DFT results

r²SCAN gives the (201) surface of SmIrSb in Pnma a vacuum work function of 3.37 eV.